compound; case; method; remark; result
amorphous SiO2 with 4.1 OH per nm²; etch step (*O)2SiF2 + H2O(g) → (*O)SiF2(OH) + *OH (H2O breaking the Si-O back bond), at a site where one Si atom starts bonded to F at 1.58, F at 1.58, O at 1.59, O at 1.61 Å, 1.45 nm² cell; rev-vdW-DF2//r2SCAN+rVV10; "r2SCAN+rVV10 missed its lab check on barriers; one patch of a glass that a learned potential made; one site of one small amorphous model; the reference surface relaxed to a lower form; the surface is metastable, as it has a lower form"; "activation barrier (from the adsorbed state) 0.93 eV; transition-state energy (relative to the separated reactants) 0.58 eV; reverse barrier 0.79 eV; overall barrier (largest rise from any state to a later one) 0.93 eV"
clean Si(001)-2×1; reaction AsH3(g) → AsH2* + H* (dissociative adsorption) at the two atoms of one dimer (bare Si and bare Si), 2.36 nm² cell; HSE06-D3(BJ)//r2SCAN+rVV10; r2SCAN+rVV10 missed its lab check on barriers; "activation barrier (from the adsorbed state) 0.65 eV; transition-state energy (relative to the separated reactants) -0.55 eV; reverse barrier 2.05 eV"